KCuP2O6 in C2/c, monoclinic
functional: r2SCAN
electron density of states mass: 0.67 m_e
effective density of conduction states at 300 K: 1.4e+19 per cm³
distance to the next conduction band: 1.51 eV
hole density of states mass: 32 m_e
effective density of valence states at 300 K: 4.6e+21 per cm³
distance to the next valence band: 0.00 eV

BaGeSe3 in C2/m, monoclinic
functional: r2SCAN+rVV10
distance to the next valence band: 0.20 eV